Al1 In2 N6 Sc3 (Pm) by GGA-PBEsol => theoretical band gap 1.20 eV